When 4H-SiC (P63mc) doped with beryllium to 1.3×10²¹ cm⁻³ (2.78% of the silicon sites) (ordered neutral h-site dopants, 4 C neighbors, undoped-host lattice (r2SCAN), site sym. 3m, w/o SOC) is calculated with r²SCAN (remark: not checked against measurements; another form is close in energy, and other methods may prefer it), the magnetic moment per dopant is 0.47 μB, the magnetic moment on Be is 0.03 μB and the magnetic moment on Be's neighbors is 0.19 μB.